Mg6TiO8 (Fm-3m) by LDA (remark: doubtful) => effective mass of electrons 2.58 m₀
YTlGeI$_6$ (P312) by r2SCAN+SOC => calculated direct band gap 2.741 eV
CaScTiPt$_2$ (I$\bar{4}$m2) by PBEsol+DMFT => maximum dynamically screened moment of a d shell in the paramagnetic state 0.294 μB, largest equal-time local magnetic moment of any d shell 1.652 μB, m*/m$_{band}$ 1.147
EuAs₂O₄I (P4/mmm, tetragonal) by GGA-PBEsol => net spin moment 0.8 μ_B/atom